DFT results

formula; system; method; remark; C 1s XPS binding energy referred to the vacuum level of the surface before adsorption and calibrated to a single measured peak [eV]
hydroxyl-terminated α-Al2O3(0001) at a bridging OH coverage of 15.3 nm⁻²; "C atom (in C13H17HfO; bonded to H, 2 C and Hf; C-C 1.45 to 1.46 Å, C-Hf 2.49 Å) of the adsorbed product of the step O-H* + Hf(MeCp)2Me(OMe) → O-Hf(MeCp)2(OMe)* + CH4, coverage = 0.73/nm2"; HSE06 ΔSCF on r2SCAN+rVV10 geometries; "its lab check passed, but had no case like this; the product may have lower forms"; 286.99